Computed values

r2SCAN+rVV10 gives C16H14Cl3N3O in P-1 a hole mass (at 11° from [01−1]) of 1.8 m_e, a hole mass (at 19° from [111]) of 11 m_e and a hole mass (at 17° from [1−1−1]) of 48 m_e.